Simulation summary

TaSi in P213; DFT-r2SCAN; lattice parameter along the a axis 5.019 Å; ρ 10.98 g/cc; mean nearest-neighbour distance 2.544 Å; minimum nearest-neighbour distance 2.544 Å